Calculated properties

[scalar-relativistic r2SCAN] isolated neutral Li–Pt diatomic system, lowest-energy state found, ratio of the interatomic potential to the unscreened nuclear repulsion (remark: not checked against measurements; lacks spin-orbit coupling, which matters here): screening function Φ(R = 1.3 Å) = 0.00206, screening function Φ(R = 1.4 Å) = 0.00115, screening function Φ(R = 1.5 Å) = 0.000487, screening function Φ(R = 1.6 Å) = -3.86e-05, screening function Φ(R = 1.8 Å) = -0.00104
[RPBE//r2SCAN+rVV10] clean (110)-oriented GaSb surface, reaction Si (adatom) + Ga (top layer) → Si (top layer) + Ga (adatom) (an adatom's exchange into the top layer), A = 1.58 nm² per surface cell (remark: not checked against measurements): reaction energy = -0.80 eV
[DFT (r2SCAN)] amorphous mixed oxide of indium, gallium and zinc in the atomic proportions 5:1:3, In atom (bonded to 5 O at 2.06 to 2.35 Å), melt-quench model no. 4, without defects (remark: such values missed their lab check, which had only other elements; a learned potential made the glass): C_Q (e²qQ/h) of ¹¹⁵In = 160 MHz, η (EFG) = 0.80
[RPBE//rev-vdW-DF2] reaction of adsorbed MoO₂F₂ with adsorbed BH₂ to form adsorbed MoO₂F and BH₂F on Mo(110) (remark: the saddle is only one stage's, and another may be higher; DFT didn't follow the whole path): activation barrier from reactants adsorbed at infinite separation = 0.87 eV
[DFT (LDA)] tetragonal (P42/nmc) HfO2 with Y on 3.12% of the cation sites and Nb on 3.12% of the cation sites, stress-free, one quasi-random Hf30YNbO64 cell (remark: not checked against measurements): shortest edge length of the pseudo-cubic unit cell = 5.008 angstrom, pseudocubic lattice parameter b_pc, with a_pc ≤ b_pc ≤ c_pc = 5.014 angstrom, maximum pseudocubic lattice parameter = 5.106 angstrom
[LAK + Boltzmann transport] Al-terminated θ-CuAl₂(001) surface with one N adatom per supercell, A = 144 Å² per surface cell (remark: the same calculation in r2SCAN missed its lab check on pure metals): 1 − p, with p the Fuchs specularity parameter (0 for specular reflection) = 0.340, (ρ_film − ρ_0)·t/2 for a thick film with two identical surfaces = 6.87 μΩ cm nm, diffuse scattering cross-section per defect, σ_diff = 23.1 Å², defect contribution to resistivity times film thickness, relative to the clean surface and normalized to 1 defect/nm² = 4.67 μΩ cm nm
[ωB97M-V//r2SCAN+rVV10] α-cristobalite SiO₂(101) with single silanols (one OH per surface Si) at 4.9 per nm², reaction O-HfBr3* + NH3 → O-HfBr2(NH2)* + HBr (co-reactant's ligand exchange; following O-H* + HfBr4 → O-HfBr3* + HBr; the grafted Hf is bonded to one O and one OH of the surface), A = 1.63 nm² per surface cell (remark: r2SCAN+rVV10 missed its lab check on barriers): activation barrier from the adsorbed state = 2.11 eV, ΔE_TS with reactants at infinite separation as reference = 0.87 eV, E_a,rev (from adsorbed products) = 0.37 eV, energetic span δE, max(E_j − E_i) with state j after state i, desorption included = 2.17 eV
[DFT (r2SCAN)] amorphous mixed oxide of indium, gallium and zinc in the atomic proportions 3:2:1, O atom (bonded to 2 In and 1 Zn; 3.34 Å from the defect) at interstitial H (charge -1; as H on metal; nearest metals Zn at 1.8 Å, In at 1.9 Å, Ga at 2.9 Å, Zn at 3.1 Å and In at 3.1 Å) (remark: such values missed their lab check; a learned potential made the glass; usually not the lowest form at this charge): ¹⁷O QCC (C_Q) = 5.07 MHz, η (EFG) = 0.07
[optB88-vdW//rev-vdW-DF2] SiCl2N(CH3)2 adsorbed on Si-terminated hexagonal MoSi2(10-11) (remark: the same calculation in rev-vdW-DF2 missed its lab check): formation energy, gas references CH₄, NH₃, SiH₄, HCl and H₂ = -1.68 eV
[ωB97M-V/SMD//B3LYP-D4] the transition state in the aqueous oxidation of the Ge-H bond of Ge(SiH3)(OH)2-H (a cluster model of SiGe) by HO2⁻, 3 further explicit waters, etchant at 1 mol/L, one-step oxidation; at this point: Ge-O forms, H-O forms, Ge-H breaks and O-O breaks (remark: probably too high, as this functional overestimates saddles with a long O-O bond): WBI(Ge–H_leaving) = 0.59, partial charge on the central Ge from IAO population analysis = 1.11 e, IAO-derived partial atomic charge on the H being displaced = -0.08 e, Ge-O WBO (bond being formed) = 0.44
[r2SCAN + T-matrix and Boltzmann transport] zinc-blende AlAs (F-43m, #216), Zn-for-Al substitution, q = -1, defect density 1×10²⁰ cm⁻³, without phonon-carrier scattering (remark: this method missed its lab check on dopants that give free carriers; the defect's scattering is probably a little low): lattice thermal conductivity at room temperature with a boundary scattering length of 20 nm = 7.61 W/m-K, lattice thermal conductivity at room temperature with a boundary scattering length of 100 nm = 17.1 W/m-K, lattice thermal conductivity at room temperature with a boundary scattering length of 1000 nm = 32.9 W/m-K
[DFT (r2SCAN)] amorphous InGaZnO4 (cooled at 270 K/ps), Ga atom (bonded to 5 O at 1.83 to 2.09 Å), defect-free, quenched sample 3 (remark: such values missed their lab check; a learned potential made the glass): ⁷¹Ga quadrupole coupling constant (C_Q) = -17.6 MHz, η (EFG) = 0.60
[r2SCAN + Boltzmann transport] CaCu4In (F-43m) (remark: this method missed its lab check): phonon-limited electrical resistivity at 295 K = 14.3 μΩ-cm, phonon-limited electrical resistivity at 373 K = 18.2 μΩ-cm, phonon-limited electrical resistivity at 673 K = 33.2 μΩ-cm
[ωB97X-D3(BJ)] gaseous Fe(CO)2(NO)2⁺, doublet, cation of: dicarbonyldinitrosyliron: E_ZPE = 0.804 eV
[r2SCAN+rVV10] 3-atom tungsten cluster supported on monolayer PtSe₂ in the 1T phase, lowest-energy structure lying parallel to the surface (remark: the flat form isn't level): minimum W-W interatomic distance in the cluster = 2.23 angstrom, distance to the nearest surface Se atom = 2.43 angstrom, total Bader charge of the cluster = 1.33 e, cluster-projected net spin moment, Hirshfeld scheme = 0.2 μ_B, metal–support adhesion energy of the whole cluster, with the free cluster held in its adsorbed shape (positive if bound) = 4.98 eV
[hybrid DFT (HSE06)] HfO2/SiO2 on Si(001) (model 2), Hf atom (bonded to 6 O at 1.99 to 2.15 Å; 4.2 Å into the amorphous HfO2 from the SiO2/HfO2 interface nearest the channel's upper face) in a stack (remark: one small model of the interface): net charge on Hf from ground-state IAO population analysis = 1.50 e
[hybrid DFT (HSE06)] anatase (TiO₂), missing Ti atom, charge 0, spin 1, about C1 symmetry, nucleus: Ti with 6 O at 1.77 to 2.47 Å, 3.36 Å from the atom with the most spin (remark: the state is in doubt): ⁴⁷Ti hyperfine matrix eigenvalue with the smallest absolute value = 0.45 MHz, principal value of A(⁴⁷Ti) with the second-largest magnitude = 0.47 MHz, principal value of A(⁴⁷Ti) with the largest magnitude = -0.85 MHz, core spin-polarisation contribution to the ⁴⁷Ti Fermi contact term = 0.01 MHz
[PBEsol ΔSCF on r2SCAN+rVV10 geometries] p(2×2)-O/Ir(111) (0.25 ML, fcc hollow), Si atom (in Cl3Si; bonded to 3 Cl, and to O of the surface) of reacted SiCl4 (split into Cl3Si (on Ir and O) and Cl (on Ir)), surface concentration Γ = 0.98 nm⁻² (remark: its lab check passed, but had no case like this; other products may be lower): E_B(Si 2p3/2) (E_F = 0, calibrated to one experimental line) = 101.98 eV
[DFT (r2SCAN)] In₂O₃ with an amorphous structure, In atom (bonded to 4 O; 3.77 Å from the defect) at an O vacancy holding one H (charge +1; as H on metal; the missing O was bonded to 3 In; nearest metals In at 2.2 Å, In at 2.2 Å, In at 2.3 Å, In at 3.8 Å and In at 3.8 Å) (remark: such values missed their lab check, which had only other elements; a learned potential made the glass): C_Q (e²qQ/h) of ¹¹⁵In = -241 MHz, η (EFG) = 0.56
[transition-state theory on PBE0-D3(BJ)] gas-phase reaction Ru(acac)2(CO)2 + NH3 → Ru(NH2)(acac)(CO)2 + Hacac, acac: acetylacetonato (remark: not checked against measurements; the saddle lies below the separated products; a lower saddle may have been missed; the barrier from the reactants' complex may be much higher): log10 of the reaction frequency per molecule (s⁻¹) in 100 Pa of co-reactant at 200 °C = -7.5, log10 of the reaction frequency per molecule (s⁻¹) in 100 Pa of co-reactant at 300 °C = -5.7, log10 of the reaction frequency per molecule (s⁻¹) in 100 Pa of co-reactant at 400 °C = -4.4
[DD-r2SCAN] monoclinic HfO₂, Ag interstitial defect, energetically preferred configuration in each charge state (remark: not checked against measurements): lowest principal value of the elastic dipole tensor for q = +3, E_F = E_VBM (positive = expansive) = 7.7 eV, median eigenvalue of P_ij for q = +3 and E_F = E_v (positive = lattice expansion) = 16.9 eV, largest elastic dipole eigenvalue at charge +3, Fermi energy at the valence-band maximum (positive if the lattice expands) = 22.7 eV
[r2SCAN + T-matrix and Boltzmann transport] beta-SiC, F-for-C substitution, q = +3, defect density 1×10²⁰ cm⁻³, without phonon-carrier scattering (remark: this method missed its lab check on dopants that give free carriers; the defect's scattering is probably a little low; rough, as a distortion around the defect is nearly unstable): lattice thermal conductivity κ_L at 200 K = 291 W/m-K, lattice thermal conductivity κ_L at 400 K = 177 W/m-K, lattice thermal conductivity κ_L at 600 K = 128 W/m-K
[LAK + Landauer transport] C54 TiSi₂(001) homojunction with 3.4 N at./nm² at the interface, layers listed bottom to top, close-packed rows aligned, a < b < c setting (remark: the same calculation in r2SCAN missed its lab check on sharp joins of pure metals; an idealized interface): AR = 1.20 fΩ m², average probability of electron reflection = 39.5 %, area-normalised Landauer conductance, G/A = 0.3283 ×10¹⁵ S/m²
[DFT (r2SCAN)] TiN (Fm-3m, #225), freestanding 0.21-nm-thick (100)-oriented thin film, 1 atom thick, at 300 K, current in the [011] direction (remark: not checked against measurements; magnetic here, unlike the bulk, perhaps spuriously; another spin state competes): width-normalized ballistic conductance at ΔE_F = -0.2 eV = 1.79 G₀/nm, width-normalized ballistic conductance at ΔE_F = -0.1 eV = 1.56 G₀/nm, width-normalized ballistic conductance at ΔE_F = +0.1 eV = 0.880 G₀/nm, width-normalized ballistic conductance at ΔE_F = +0.2 eV = 0.923 G₀/nm